Calculated properties

| Formula | Symmetry | Case | Functional | Remark | Result |
|---|---|---|---|---|---|
| surface step H₂O* + I* → HI* + OH* on an Mo(321) slab carrying 6.3 preadsorbed I atoms per nm² | - | in-plane cell area 1.11 nm² | r2SCAN+rVV10//rev-vdW-DF2 | the same calculation in rev-vdW-DF2 missed its lab check on clean surfaces' barriers | activation barrier from the separately adsorbed reactants 1.59 eV; energy of the transition state less that on the clean surface, both relative to the gas 1.82 eV |
| zincblende InP | F4̄3m | Be–Sn defect pair (Be_In–Sn_In), charge 0, atom: Be with 4 P at 2.23 to 2.30 Å, part of the defect | HSE06 ΔSCF on r2SCAN geometries | such values missed their lab check, which had only other elements; one k-point can split like atoms by about 0.3 eV | core-level Be 1s binding-energy shift (relative to Be on In's site at charge -1) 0.33 eV |
| monoclinic ZrO₂ | P2₁/c | Si–Ti defect pair (Si_Zr–Ti_Zr), q = +1, S = 1/2, approximately C1 symmetry | hybrid DFT (HSE06) | a lower, rearranged state exists | net spin on all the O atoms 1.03 electrons; net spin on all the Si atoms -0.01 electrons; net spin on all the Ti atoms 0.00 electrons; net spin on all the Zr atoms -0.02 electrons |
| InGaZnO₄ (amorphous) | - | reaction Zn-O + NH3 → Zn-NH2 + H-O of one molecule with one Zn-O bond, at one 1.95 Å bond picked for a low transition state and for a low product, with the attacked Zn bonded to 4 O, and the leaving O to 2 Zn, 1 Ga and 1 In at angles of 90°, 104° and 157° to the bond | PBE0-D3(BJ) on r2SCAN+rVV10 geometries | a learned potential made the glass; the attacked bond doesn't fully break | calculated gap of the cell at Γ (in the product) 3.04 eV |
| β-Si₃N₄(0001) with surface densities of 6.0 nm⁻² for NH₂ and 6.0 nm⁻² for NH | - | band of the Si-N stretch of NH2 bonded to Si (mixed with the bend of NH bonded to two Si; motion of the slab's own bonds; 2 modes per cell) at the reacting site after the step N-HfCl3* + NH3 → N-HfCl2(NH2)* + HCl (earlier: HfCl4 binds at N-H and loses Cl as HCl), in-plane cell area of 1.5 nm² | rev-vdW-DF2 | not checked against measurements; the product may have lower forms | infrared intensity (per cell, field normal to the surface) 35 km/mol |
| SiO₂(101) (α-cristobalite, 4.9 F nm⁻²) | - | Cl atom (bonded to Ta; Cl-Ta 2.23 Å) of intact adsorbed TaCl5, 0.61 nm⁻² coverage | r2SCAN ΔSCF on r2SCAN+rVV10 geometries | its lab check passed, but had no case like this | core-level Cl 2p3/2 binding energy (from the vacuum level of the adsorbate-free surface, calibrated to one measured line) 206.10 eV |
| Ge₄SeS₃ | P1̄ | Na interstitial, ordered compound, μ_i set to the pure elements | hybrid DFT (HSE06) | a lower state may be missing; not checked against measurements | formation energy with Fermi level in mid gap 0.15 eV; most stable charge with Fermi level in mid gap 1 e; formation energy with Fermi level at valence band top (charge +1) -0.67 eV |
| otherwise bare InAs(110) | - | reaction Ga(CH3)2* → GaCH3* + CH3(g) (desorption of a radical) at a surface As atom, A = 1.57 nm² per surface cell | RPBE//r2SCAN+rVV10 | not checked against measurements; includes a rearrangement of the surface | desorption energy 2.30 eV |
| amorphous GaZnO_x (Ga/Zn = 1/5) | - | Zn atom (bonded to 3 O and 1 H; to 4 O without the defect; 1.59 Å from the defect) at an O vacancy holding two H (charge 0; as two H on metals; the missing O was bonded to 4 Zn; nearest metals Zn at 1.6 Å, Zn at 2.1 Å, Zn at 2.1 Å, Zn at 2.7 Å and Zn at 3.5 Å) | LAK on r2SCAN geometries | such values missed their lab check; a learned potential made the glass; includes a lasting rearrangement of the glass | quadrupole coupling C_Q of ⁶⁷Zn -21.4 MHz |
| amorphous In-Ga-Zn oxide (In:Ga:Zn = 2:1:1) | - | O atom (bonded to 2 In and 2 Zn; 3.28 Å from the defect) at an O vacancy (charge +2; the missing O was bonded to 3 In and 1 Zn; nearest metals In at 2.2 Å, In at 2.4 Å, In at 2.4 Å, Zn at 2.9 Å and Ga at 3.5 Å) | DFT (r2SCAN) | such values missed their lab check; a learned potential made the glass; includes a lasting rearrangement of the glass; the sign means little, as η is near 1 | quadrupole coupling C_Q of ¹⁷O 1.90 MHz; field-gradient asymmetry η 0.91 |
| Si₀.₅Ge₀.₅(100) with an Si-OH and an Ge-H end to every dimer, on alternate sides of the row | - | etch step (*GeH)(*Si)2Si(OH) + H2O(g) → (*GeH)(*Si)Si(OH)2 + *SiH (H2O breaking the Si-Si back bond), initial-state d(Si–O) = 1.66 Å, d(Si–Si) = 2.35, 2.37 Å, d(Si–Ge) = 2.47 Å, 1.22 nm² surface cell | HSE06-D3(BJ)//r2SCAN+rVV10 | r2SCAN+rVV10 missed its lab check on barriers; one random arrangement of the alloy | activation barrier (from the adsorbed state) 1.66 eV; transition-state energy (relative to the separated reactants) 1.04 eV; reverse barrier 1.46 eV |
| layered hexagonal ZnO (layers constrained to be planar) doped with 8.33% Li on the cation sublattice and charge-compensated by 4.17% vacancies on the O sublattice | - | 0 GPa, Zn₄₄Li₄O₄₆ quasirandom supercell, single configuration | DFT (r2SCAN) | the same calculation in HSE06 missed its lab check | calculated band gap (counting any defect levels) 1.17 eV |
| bare TiN(100) modified by O replacing N (2.8 per square nanometre) | - | recoil ejection of Ti from the surface, Ti given 8.224 eV along the outward surface normal, 3 Ti-N and 2 Ti-O bonds to the rest of the surface, Δz = 0.22 Å below the highest atom, 0.71 nm² cell, 0 K, single run | r2SCAN molecular dynamics | - | kinetic energy of the Ti along the normal (at 9.3 fs) 7.31 eV; kinetic energy of the Ti along the normal (at 19.67 fs) 5.85 eV; kinetic energy of the Ti along the normal (at 29.48 fs) 4.33 eV; kinetic energy of the Ti along the normal (at 43.69 fs) 2.70 eV; kinetic energy of the Ti along the normal (at 60.44 fs) 1.68 eV; kinetic energy of the Ti along the normal (at 82.9 fs) 1.13 eV |
| reaction Mo((CH3)3CN)2(N(CH3)2)2* → Mo((CH3)3CN)2(N(CH3)2)* + N(CH3)2* on Si-terminated tetragonal MoSi2(112) precovered with 3.6 I per nm² | - | in-plane cell area 1.65 nm² | harmonic transition-state theory on rev-vdW-DF2 | this method missed its lab check on clean surfaces' barriers; no saddle was found on the path; may be too fast, as any rise to the separated fragments isn't counted | log10 of the forward rate constant in s⁻¹ (200 °C) 3.6; log10 of the forward rate constant in s⁻¹ (300 °C) 5.5; log10 of the forward rate constant in s⁻¹ (400 °C) 6.7 |
| amorphous In-Ga oxide (In:Ga = 2:1) | - | O atom (bonded to 2 In and 1 Ga at 1.87 to 2.23 Å), defect-free, quenched sample 7 | LAK on r2SCAN geometries | such values missed their lab check; a learned potential made the glass | quadrupole coupling C_Q of ¹⁷O 4.48 MHz |
| amorphous GeS2 | - | reaction Ge-S + NH3 → Ge-NH2 + H-S of one molecule with one Ge-S bond, at one 2.42 Å bond picked for a low product, with the attacked Ge bonded to 2 S, and the leaving S to 2 Ge at an angle of 89° to the bond | r2SCAN+rVV10 | barely checked against measurements; a learned potential made the glass; probably about 0.2 eV too low, to judge by coupled cluster on molecules; the highest of 2 saddles; includes a lasting rearrangement of the glass | transition-state energy (relative to the free gas and the empty glass) 0.33 eV |